Computed values

HSE06 gives orthorhombic CoRuO4 [Cmmm] an E_g^HSE06 of 0.95 eV. HSE06 predicts that monoclinic EuB2O3F2 [P2_1] has an E_g^HSE06 of 4.75 eV. HSE06 gives tetragonal Na2PrMn2As3 [I4/mmm] (remark: 4f levels left out) an E_g^HSE06 of 0.16 eV. HSE06 predicts that CsAgMnF7 [P21/m] has an E_g^HSE06 of 2.97 eV. HSE06 gives Cs3NiO2(O2)2 [P-1] an E_g^HSE06 of 2.22 eV. HSE06 predicts that m-LiMnO2 has an E_g^HSE06 of 3.48 eV. HSE06 predicts that monoclinic Cu2Mn3O8 [C2/m] has an E_g^HSE06 of 2.46 eV. HSE06 gives tetragonal K3Mn2P2F [P4/nmm] an E_g^HSE06 of 1.30 eV.